{"compound": "orthorhombic Nb2O5", "space_group": "Pmmn", "method": "HSE06@PBE", "theoretical bandgap energy [eV]": 4.20, "experimental value": "Nb2O5 (amorphous): band gap 3.4 eV"}
{"compound": "monoclinic PbSbS2Br", "space_group": "C2/m", "system": "As_S center (4-fold site), 1/12 substitution", "method": "PBEsol", "remark": "doubtful", "substitution energy [eV]": 1.52}
{"compound": "(11-20) trigonal ordered Mg0.25Zn0.75O surface", "space_group": "P3m1", "system": "4.9 Å thick film", "method": "HSE06@PBE", "EA [eV]": 3.73}
{"compound": "(100) tetragonal TaSi2 surface", "space_group": "I4/mmm", "system": "9.8 Å thick film", "method": "PBE", "surface formation energy [J/m2]": 2.46}
{"compound": "triclinic BiSb5Te9", "space_group": "P1", "system": "Sb_Te[0] center (site 9 of 9), 30-atom simulation cell, with respect to the elemental phases", "method": "optB86b-vdW", "remark": "doubtful: it includes the strain energy of another functional's geometry", "ΔEf [eV]": 0.78}
{"compound": "(10-10) trigonal K2GeF6 surface", "system": "19.5 Å thick film", "method": "PBEsol", "EA [eV]": 1.41}
{"compound": "(11-20) trigonal PdNi2 surface", "space_group": "P-3m1", "system": "6.6 Å thick film", "method": "vdW-DF-cx", "magnetic moment [μ_B/atom]": 0.58}
{"compound": "TiTaNbC3", "space_group": "Imm2", "system": "(010) surface, 8.9 Å film", "method": "PBE", "surface formation energy [J/m2]": 1.48}